## cubic Laves phase CaRh2, at 10 gigapascals
GGA-PBE results
wavenumber of the lowest-lying optical phonon at the Brillouin zone centre (negative if imaginary): 89.21 cm⁻¹

## Zn3CdF8 in Pm-3m
GW (G₀W₀@PBE) results
calculated minimum direct band gap: 5.692 eV